When hexagonal Li2SiZn (P63/mmc) is calculated with r2SCAN+D3(BJ), the D(E) averaged from about 0.2 eV below to about 0.2 eV above E_F is 0.082 states/eV per atom.
We ran PET-OMat-S (machine-learned potential) on orthorhombic MoSi2Ta3 (Fmm2) and found that its cell volume per atom is 16 Å^3/atom.